Crystal & Case & Functional & Remark & Na–O distance for the scissile bond (attacked to departing atom) [Å] & Na(attacked)–F(molecule) distance [Å] & Distance between the F of the molecule and the transferred H [Å] & Distance between the leaving O and the transferred H [Å] \\
\hline
amorphous phase of Na2Si2O5 & reaction Na-O + HF → Na-F + H-O of one molecule with one Na-O bond, at one 2.39 Å bond picked as typical, with the attacked Na bonded to 4 O, and the leaving O to 1 Si and 5 Na at angles of 80°, 81°, 105°, 117° and 155° to the bond, in the product & r²SCAN+rVV10 & a learned potential made the glass; other bonds change too; the molecule falls apart with no barrier & 3.54 & 2.24 & 1.34 & 1.05 \\